Computed values

[DFT (r2SCAN)] niobium arsenide (NbAs) in I41md, #109, freestanding 2.36-nm-thick (001)-oriented thin film, 16 atomic layers thick, inequivalent surfaces, Nb termination on top, T = 300 K, current ∥ the more conductive in-plane ⟨100⟩ axis (remark: not checked against measurements; magnetic here, unlike the bulk, perhaps spuriously): G_ball/W = 5.99 G₀/nm, Sharvin conductance per unit cross section G_Sh/A = 0.197 ×10¹⁵ S/m², ballistic conductance per unit area normalised by its bulk value = 3.90, conductivity relative to bulk at the same constant relaxation time = 3.20, relative contribution of the majority spin channel to the total ballistic conductance = 51 %
[scalar-relativistic MP2] isolated neutral N–Zn atom pair, lowest-lying state found, measured from the free-atom dissociation limit (remark: not checked against measurements): interaction energy at a separation of 0.9 Å = 47.87 eV, interaction energy at a separation of 1 Å = 29.75 eV, interaction energy at a separation of 1.1 Å = 18.14 eV, interaction energy at a separation of 1.2 Å = 10.53 eV, interaction energy at a separation of 1.3 Å = 5.898 eV, interaction energy at a separation of 1.4 Å = 3.169 eV
[scalar-relativistic r2SCAN] isolated neutral Nb–Pd atom pair, lowest electronic state found, classical scattering, repulsive part of the potential, vs. center-of-mass energy (remark: not checked against measurements): elastic momentum-transfer cross section Q_m at 100 eV = 4.57 Å², elastic momentum-transfer cross section Q_m at 300 eV = 3.04 Å², elastic momentum-transfer cross section Q_m at 1000 eV = 1.78 Å², elastic momentum-transfer cross section Q_m at 3000 eV = 0.956 Å²
[hybrid DFT (HSE06)] substitutional nitrogen impurity (N_O) in an amorphous oxide of In and Zn in the atomic ratio 2:1, E_F at the CBM, chemical potentials referenced to ½N2 and ½O2 (remark: a learned potential made the glass; not checked against measurements, and a related check on crystals missed; a single hole may be bound too weakly): SD of E_form over sites (charge state 0) = 0.21 eV
[HSE06 on r2SCAN geometries] reduced-density amorphous InGaZnO4 (ρ = 4.75 g cm⁻³), Zn atom (bonded to 4 O; 3.67 Å from the defect) at interstitial H (charge +1; as a hydroxyl; nearest metals In at 2.6 Å, In at 2.6 Å, Zn at 3.7 Å, Zn at 3.7 Å and Zn at 3.8 Å) (remark: such values missed their lab check; a learned potential made the glass): nuclear quadrupole coupling constant C_Q of ⁶⁷Zn = -16.7 MHz
[r2SCAN with an RPA correction] carbon (C) in Fd-3m, #227, (111) ISF: planar fault energy = 304 mJ/m²
[optB88-vdW//rev-vdW-DF2] CH2CNH adsorbate on the Hf/N-terminated HfN(100) facet (remark: the same calculation in rev-vdW-DF2 missed its lab check): adsorption energy (negative values indicate binding) = -2.71 eV, E_f [CH4(g)/NH3(g)/H2(g) reference] = 1.52 eV
[ωB97M-V//r2SCAN+rVV10] amorphous Al2O3 film surface with an areal OH density of 7.2/nm², methoxo(methyl)bis(methylcyclopentadienyl)hafnium adsorbed, lateral cell area: 2.22 nm² (remark: not checked against measurements; includes a rearrangement of the surface; one patch of a glass that a learned potential made; the slab has a lower form): molecular adsorption energy, E(surface + molecule) − E(surface) − E(molecule) = -1.59 eV